Within DFT (r2SCAN), an O atom (bonded to 1 In and 3 Zn at 1.93 to 2.20 Å) in amorphous In-Ga-Zn-O (In:Ga:Zn = 1:3:6) (defect-free, melt-quenched sample 2) (remark: such values missed their lab check; a learned potential made the glass) is found to have a NQCC C_Q for ¹⁷O of -2.20 MHz and a quadrupole asymmetry parameter η of 0.12.
Within LAK on r²SCAN geometries, an O atom (bonded to 3 In, 1 Ga and 1 Zn at 1.94 to 2.43 Å) in InGaZnO4 (amorphous) (defect-free, melt-quenched sample 6) (remark: such values missed their lab check; a learned potential made the glass) is found to have a NQCC C_Q for ¹⁷O of 1.01 MHz.
Within LAK on r²SCAN geometries, an O atom (bonded to 4 Ga; 2.77 Å from the defect) at interstitial H (charge -1; as H on metal; nearest metals Ga at 1.6 Å, Ga at 2.8 Å, Ga at 2.9 Å, Ga at 3.0 Å and Ga at 3.2 Å) in Ga2O3 (amorphous) (remark: such values missed their lab check; a learned potential made the glass; usually not the lowest form at this charge) is found to have a NQCC C_Q for ¹⁷O of 3.02 MHz.
Within DFT (r2SCAN), an O atom (bonded to 3 In and 1 Zn; 2.79 Å from the defect) at interstitial H (charge -1; as H on metal; nearest metals Zn at 1.6 Å, Ga at 1.8 Å, In at 3.0 Å, In at 3.2 Å and Zn at 3.3 Å) in amorphous In-Ga-Zn-O (In:Ga:Zn = 2:1:1) (remark: such values missed their lab check; a learned potential made the glass; usually not the lowest form at this charge) is found to have a NQCC C_Q for ¹⁷O of 2.74 MHz and a quadrupole asymmetry parameter η of 0.32.
Within r²SCAN with semicore states, an O atom (bonded to 1 Ga and 3 Zn at 1.88 to 2.20 Å) in amorphous In-Ga-Zn-O (In:Ga:Zn = 1:1:4) (defect-free, melt-quenched sample 1) (remark: such values missed their lab check; a learned potential made the glass) is found to have a NQCC C_Q for ¹⁷O of -2.46 MHz.
Within HSE06 on r²SCAN geometries, an O atom (bonded to 3 In at 2.02 to 2.14 Å) in a-InGaO (In:Ga = 2:1) (defect-free, melt-quenched sample 1) (remark: such values missed their lab check; a learned potential made the glass) is found to have a NQCC C_Q for ¹⁷O of 3.47 MHz.
Within HSE06 on r²SCAN geometries, an O atom (neighbours Ga at 1.82 Å (which has 4 O), Zn at 1.92 Å (4 O), Zn at 1.93 Å (4 O); 2.99 Å from the defect) at an O vacancy (charge 0; the missing O was bonded to 4 Zn; nearest metals Zn at 1.5 Å, Zn at 1.5 Å, Zn at 1.8 Å, Ga at 2.9 Å and Zn at 3.0 Å) in a-GaZnO (Ga:Zn = 1:2) (remark: such values missed their lab check; a learned potential made the glass) is found to have a NQCC C_Q for ¹⁷O of 4.47 MHz and a quadrupole asymmetry parameter η of 0.74.
Within DFT (r2SCAN), an O atom (bonded to 2 In, 1 Ga and 1 Zn at 1.84 to 2.30 Å) in amorphous In-Ga-Zn oxide (In:Ga:Zn = 2:1:2) (defect-free, quenched sample 4) (remark: such values missed their lab check; a learned potential made the glass) is found to have a NQCC C_Q for ¹⁷O of -3.47 MHz and a quadrupole asymmetry parameter η of 0.79.